| Compound | Case | Theory | Remark | Passivation reaction energy (negative if exothermic) exchanging atoms with trigonal Se and grey As (Fermi level at mid-gap of GaAs) [eV] |
|---|---|---|---|---|
| As dangling bond (backed by two Ga and one Al) with Se in place of the As near the interface of Al2O3 on As-terminated GaAs(001) | depth 1.0 Å in GaAs from interface 2, between its lower As-terminated (001) face and Al₂O₃ | hybrid DFT (HSE06) | one site in one model; not checked against measurements | -0.61 |